We ran MACE-MPA-0 (machine-learned potential) on NbMo4 (I4/mmm) (remark: without LO-TO splitting) and found that its highest phonon wavenumber at q = 0 (without LO–TO splitting) is 207 cm^-1.
When β-SiBr₄ (-0.75% uniaxial deformation along [001]) is calculated with r²SCAN+rVV10, the calculated lowest direct band-gap energy E_dir is 4.711 eV.
When Sn₂Ge₅C (R3m) is calculated with GFN1-xTB (tight binding), the VRH shear modulus G is 23.46 GPa, the isotropic Young's modulus in the Voigt–Reuss–Hill (VRH) scheme is 63.39 GPa, the elastic stiffness c11 is 102.7 GPa, the elastic stiffness c12 is 61.74 GPa, the elastic stiffness c13 is 46.94 GPa and the elastic stiffness c33 is 121.8 GPa.
We ran SevenNet-0 (machine-learned potential) on ordered Sc₀.₅Al₀.₅N (Pna2₁) (-2.25% (100) biaxial strain) (remark: doubtful: it relaxed to a cell whose proportions differ from the given one's by over 8%) and found that its cell volume per atom is 12.1 Å³/atom.
We ran PBE+D3(BJ) on HfReS₂Se₂ (P3m1) (in the MoReS₂Se₂ lattice) and found that its average nearest-neighbor distance is 2.483 Å and its average distance from the Hf site to its 6 nearest neighbors is 2.567 Å.
When KNaGeF6 (F-43m) is calculated with DFT-PBE, the a is 8.292 Å, the mass density is 2.898 g/cc, the average nearest-neighbor distance is 2.011 Å, the shortest Na nearest-neighbour distance is 2.310 Å and the longest Na bond length in the first coordination shell is 2.310 Å.
We ran DFT (LDA) on MgSn₃O₄ (P4mm) and found that its orientationally averaged effective hole mass (harmonic average) is 0.948 m₀.
When LiZn₁₃ (Fm3̄c) is calculated with DFT-PBEsol, the mass density is 6.588 g/cc, the average nearest-neighbor distance is 2.582 Å, the a is 12.00 Å and the average distance from the Li site to its 24 nearest neighbors is 3.484 Å.
We ran revPBE on Ni2AlFe (P4/mmm) (on the lattice of Ni2MnFe) and found that its electronic DOS in a window of about ±0.2 eV centered on the Fermi energy is 0.734 states/eV per atom, its mean Fermi velocity ⟨v_F⟩ is 3.373 10⁵ m/s, its spin polarization around the Fermi energy is -43.85 % and its max. atomic spin moment m_s is 2.745 Bohr magnetons.
When ScAlO₃ (R3c) (-1.5% (0001) biaxial strain) is calculated with DFT-PBEsol, the calculated lowest direct band-gap energy E_dir is 4.886 eV.
We ran rev-vdW-DF2 on NbTaTi₂Si₄ (Pmmm) and found that its electronic DOS in a window of about ±0.2 eV centered on the Fermi energy is 0.471 states/eV per atom.
We ran DFT-r2SCAN on Fe₂PdNi (P4/mmm) and found that its net magnetization is 1.79 μB/atom.
When Ti₂N (P3̄m1) is calculated with DFT-PBE, the electronic DOS in a window of about ±0.2 eV centered on the Fermi energy is 1.068 states/eV per atom and the mean Fermi velocity ⟨v_F⟩ is 2.094 10⁵ m/s.
We ran r²SCAN+rVV10 on Nb₅N₆ (P6₃/mcm) (+2% (112̄0) biaxial strain) (remark: doubtful) and found that its electronic DOS in a window of about ±0.4 eV centered on the Fermi energy is 0.288 states/eV per atom.
When Sn₃Ge₂SiN₈ (Pm) (-1.5% uniaxial deformation along [100]) is calculated with SevenNet-l3i5 (machine-learned potential), the energy difference ΔE with respect to the unstrained lattice is 0.981 meV per atom and the uniaxial tensile stress (negative in compression) is -1.418 GPa.
We ran DFT-PBE on Ca₂ZrHfO₆ (P4mm) and found that its lowest Γ-point phonon frequency excluding acoustic modes (imaginary reported as negative) is 40.11 cm^-1, its average high-frequency dielectric constant is 4.197, its polarization-averaged long-wavelength refractive index is 2.049 and its birefringence Δn (n_e − n_o) is -0.040.